DFT results

We ran HISS on N on O's site in amorphous Ga-Zn oxide (Ga:Zn = 1:1) (at an O site originally bonded to Ga at 1.85 Å, Ga at 1.86 Å, Ga at 1.87 Å, Fermi level at the conduction band minimum, against ½N2 and ½O2) (remark: a learned potential made the glass; not checked against measurements, and a related check on crystals missed; one site in one model) and found that its defect formation energy E^f[X^q] for q = +1 is 6.96 eV and its defect formation energy E^f[X^q] for q = -1 is 3.33 eV.
We ran r2SCAN on r2SCAN+rVV10 geometries on a W atom (bonded to 5 Cl, and to N and 2 Ta of the surface) of intact adsorbed WCl5 on distorted form of the adsorbate-free c-TaN(100) surface (coverage 0.65 per nm²) (remark: the thin slab distorts; the surface is metastable, as it has a lower form) and found that its ground-state partial charge on W from Bader analysis is 1.46 e, its W Bader charge (core-hole state, incl. hole charge) is 1.08 e and its number of electrons gained by the adsorbate on core-hole formation from Bader analysis, which overestimates the charge transfer is 1.17.
When Co occupying the Ru sublattice at the Σ9 (221)[1-10] symmetric tilt boundary of CsCl-structured RuAl (3.75 solute atoms per nm²) is calculated with DFT (PBEsol) (remark: the functionals differ on the solute's moment), the moment on the Co solute atom is 0.87 μ_B.
We ran PBEsol ΔSCF on r2SCAN+rVV10 geometries on an F atom (bonded to C; F-C 1.33 Å; one of 3 alike) of intact adsorbed hexafluoroacetylacetone (enol) on clean surface of InGaZnO4 in the amorphous phase (coverage 0.86 per nm²) (remark: not checked against measurements; one small patch, and a learned potential made the glass; at best metastable, as a reacted form is lower; a bond of the surface opens) and found that its core-level F 1s binding-energy shift (relative to F bonded to C in gaseous Hhfac, F-C 1.35 Å) is -0.34 eV.
We ran r2SCAN meta-GGA on a Zn atom (bonded to 4 O; 3.48 Å from the defect) at an O vacancy holding one H (charge -1; as H on metal; the missing O was bonded to 1 Ga and 3 Zn; nearest metals Zn at 1.8 Å, Zn at 1.9 Å, Ga at 2.3 Å, Zn at 2.4 Å and Zn at 3.3 Å) in amorphous Ga-Zn-O with Ga:Zn = 1:2 (remark: such values missed their lab check; a learned potential made the glass; metals trap two of the electrons, and in HSE06 such forms are almost never as stable as charge +1; includes a lasting rearrangement of the glass) and found that its C_Q (e²qQ/h) of ⁶⁷Zn is 22.9 MHz and its η_Q is 0.64.
We ran harmonic transition-state theory on r2SCAN+rVV10//rev-vdW-DF2 on the reaction Al(iPr-amd)Cl* → Al(iPr-amd)* + Cl* on Al/Cu-terminated θ-CuAl2(101) (iPr-amd: N,N'-diisopropylacetamidinate) (remark: the same calculation in rev-vdW-DF2 missed its lab check on barriers) and found that its log₁₀ of the forward rate constant k_f (s⁻¹) at 200 °C is 10.1, its log₁₀ of the forward rate constant k_f (s⁻¹) at 300 °C is 10.9, its log₁₀ of the forward rate constant k_f (s⁻¹) at 400 °C is 11.4 and its log10 of the reverse rate constant in s⁻¹ at 300 °C, per site at unit coverages is 13.1.
When a 4-atom Mg cluster on Si(111), with one CH3 on each top Si atom (lowest form found, unreacted with the surface) is calculated with HSE06+D3(BJ)//r2SCAN+rVV10 (remark: the same calculation in r2SCAN+rVV10 missed its lab check), the average adatom–adatom binding energy per atom of the cluster, isolated-adatom reference (positive = attractive) is 0.26 eV, the cluster binding energy per atom with respect to atoms in vacuum (> 0 if bound) is 0.48 eV and the energy required to break up into separate 2- and 2-atom clusters on the surface is 0.70 eV.
When HCOOH* → COOH* + H* on Ru(10-15) with 1.2 chd per nm² (1.69 nm² cell, chd: 1,3-cyclohexadiene) is calculated with harmonic transition-state theory on RPBE//rev-vdW-DF2 (remark: any barrier to entering the layer is left out; the saddle is mainly another motion than the bond's breaking), the log10 of the probability of reaction per impinging gas molecule at 300 °C, provided the layer does not block it is -1.7.
When 2H-MoTe2 (P63/mmc) with a substitutional I_Te density of 5.4×10²⁰ cm⁻³ (2.08% of the Te sublattice) (bulk layered crystal, periodic array of neutral dopants, at the undoped r2SCAN+rVV10 lattice, no spin-orbit coupling) is calculated with LAK on r2SCAN+rVV10 geometries (remark: not checked against measurements), the projection of the CBM state onto I is 1.4 % and the minority-minus-majority spin splitting of the conduction band minimum (CBM) is 0.054 eV.
When the band of the antisymmetric Al-O stretch of O bonded to three Al (mixed with the Al-O stretch of O bonded to Al and Mo; the higher in wavenumber of 2 such; one mode per cell) at the reacting site after the step MoO2Cl2 → MoOCl2* + O* on bare Al(111) (1.1 nm² cell) is calculated with DFT (PBEsol) (remark: such values missed their lab check in r2SCAN+rVV10; the product may have lower forms), the harmonic vibrational frequency is 592 cm-1.
When one Ta adatom on the Cu(110) surface biaxially compressed by 1.5% is calculated with r2SCAN+rVV10 (remark: this method missed its lab check on metal adatoms; the adatom is metastable, as it's lower once it enters or rearranges the surface; the adatom is partly embedded, or the surface buckles under it), the adsorption energy referenced to the isolated gas-phase atom (negative if bound) is -5.379 eV.
We ran PBEsol ΔSCF on HSE06 geometries on an O atom (bonded to 1 H at 0.98 Å, 1 Zn at 1.97 Å, 1 Ga at 1.98 Å and 1 In at 2.45 Å; bonded to the added H; 1.6 Å into the amorphous In3GaZn2O8 from the interface) at an In vacancy with added 2 H (charge +1; 1.5 Å into the amorphous In3GaZn2O8 from the interface) in a stack of amorphous Al2O3 on an amorphous In3GaZn2O8 substrate (remark: atoms' shifts narrowly missed their lab check; one small model of the interface; includes a wider rearrangement of the stack) and found that its O 1s core-level shift relative to the same atom in the defect-free structure is 2.10 eV, its O 1s initial-state shift referenced to the same atom without the defect is 1.56 eV and its final-state term of ΔE_B(O 1s) relative to the same atom in the defect-free model is 0.54 eV.
When the hydrogenation of hfac* by CH3OH* to hfacH* and CH3O* on Rh(100) (Hhfac: hexafluoroacetylacetone (enol), hfac: hexafluoroacetylacetonate) is calculated with harmonic transition-state theory on optB88-vdW//rev-vdW-DF2 (remark: the same calculation in rev-vdW-DF2 missed its lab check on barriers), the log10 of the reverse rate constant in s⁻¹ at 300 °C, per site at unit coverages is 11.0.
We ran LAK on r2SCAN geometries on an H atom (neighbours Ga at 1.62 Å (which has 4 O), Ga at 1.78 Å (3 O); nearest O at 2.40 and 2.46 Å; H at 2.18 Å) at an O vacancy holding two H (charge 0; as two H on metals; the missing O was bonded to 3 Ga; nearest metals Ga at 1.6 Å, Ga at 2.0 Å, Ga at 2.1 Å, Ga at 3.0 Å and Ga at 3.6 Å) in amorphous Ga2O3 (remark: such values missed their lab check, which had only other elements; a learned potential made the glass) and found that its ²H quadrupole coupling constant C_Q is 0.081 MHz and its η_Q is 0.24.
When Pd on the N site (Pd_N) in Nb2N [P-31m] (the lowest of the inequivalent sites) is calculated with r2SCAN meta-GGA, the QTAIM atomic charge q(Pd) is -1.42 e, the atomic magnetic moment of palladium is 0 μ_B, the defect relaxation volume is 18.0 Å3, the nearest Pd–Nb separation is 2.34 angstrom and the nearest Pd–N separation is 2.94 angstrom.
We ran HSE06 hybrid DFT on Mg on the Si site paired with Hf on the Si site (Mg_Si–Hf_Si) in alpha-quartz SiO2 (in its lowest form at each charge) (remark: the pair may not be bound; the supercell may bias an open shell's anisotropy; depends on the cell's size; not checked against measurements) and found that its (-1/-2) charge transition level above the VBM at -1.5% hydrostatic volume change is 3.571 eV, its (-1/-2) charge transition level above the VBM at +1.5% hydrostatic volume change is 3.539 eV, its defect level E(-1/-2) − E_v, (001) biaxial strain of -2% is 3.544 eV, its defect level E(-1/-2) − E_v, (001) biaxial strain of +2% is 3.540 eV, its ε(-1/-2) − E_VBM for the lowest-energy orientation under [100] uniaxial stress at -1% strain is 3.537 eV and its ε(-1/-2) − E_VBM for the lowest-energy orientation under [100] uniaxial stress at +1% strain is 3.547 eV.